First-principles data

Task: estimate the r²SCAN+U+rVV10 result for FeNpBr6 (space group P-31m).
Answer: absolute local spin moment on Fe including SOC 3.65 Bohr magnetons and absolute local spin moment on Np including SOC 2.85 Bohr magnetons

Q: What does r²SCAN+rVV10 shifted to the HSE06 gap give for triclinic C8H5NO2 (space group P-1)?
A: The long-wavelength refractive index is 1.99, the optical permittivity ε_opt is 3.98, the index of refraction n for 589 nm light is 2.17, the double refraction at long wavelengths is 0.938, the birefringence (λ = 589 nm) is 1.217 and the direct absorption edge (α = 1 μm⁻¹) is 3.19 eV.

Q: What does DFT (r2SCAN) give for Pd5In2Sb (space group I4/mmm)?
A: The formation energy is -0.46 eV/atom.

Task: estimate the DFT (r2SCAN) result for YNi12B6 (space group R-3m).
Answer: modulus of rigidity 106 GPa, Young modulus 273 GPa, Poisson ratio (ν) 0.29, ρ 7.61 g/cm³, B 214 GPa and A^U 0.19

Task: estimate the DFT (r2SCAN) result for orthorhombic WPd4Ag (space group Pmmm).
Answer: cell volume per atom 15.2 Å3/atom

Task: estimate the DFT (r2SCAN) result for monoclinic La3In2Ga4 (space group C2/m).
Answer: imaginary part of the interband dielectric function at 3 eV 14 and imaginary part of the interband dielectric function at 5 eV 9.4

Q: What does r²SCAN+rVV10 give for hexagonal BaLaS2 (space group P6_3/mmc)?
A: The dNN(La–S) is 2.95 angstrom and the dNN(Ba–S) is 3.16 angstrom.

Task: estimate the r²SCAN+U shifted to the HSE06 gap result for monoclinic Y2CoPtO6 (space group P2_1/c).
Answer: n (λ = 589 nm, E at 9° to c) 2.34, RI at 589 nm (almost normal to the bc plane) 2.35 and RI at 589 nm (along b) 2.41

Task: estimate the DFT (r2SCAN) result for orthorhombic BaGe6 (space group Cmcm).
Answer: electric field gradient Vzz at Ba 3.76 ×10²¹ V/m², Ba-site field-gradient asymmetry parameter 0.48, magnitude of the Ba quadrupole coupling constant 21.5 MHz and frequency of the uppermost Ba NQR line 11.1 MHz

Task: estimate the DFT (r2SCAN) result for Mn4Te3Se (space group P-6m2).
Answer: Mn 3d PDOS per atom integrated over occupied states 5.4, occupied Mn 3d band centre relative to the VBM -3.62 eV, Te 5s PDOS per atom integrated over occupied states 1.9, occupied Te 5s band centre relative to the VBM -11.65 eV, Te 5p PDOS per atom integrated over occupied states 4.9 and occupied Te 5p band centre relative to the VBM -3.23 eV

Q: What does r²SCAN+rVV10 give for AgInSe2 (space group Pna21)?
A: The electron effective mass m* is 0.08 m_0.

Task: estimate the r²SCAN+rVV10 result for La4Se5S (space group Immm).
Answer: m*_DOS (electrons) 1.3 m_0, effective density of states in the conduction band at room temperature 3.8e+19 cm⁻³, gap to the next-higher conduction band 1.93 eV, effective mass (holes) 1.1 m_0, DOS effective mass m*_DOS (holes) 3.2 m_0 and valence-band effective DOS at room temperature 1.4e+20 cm⁻³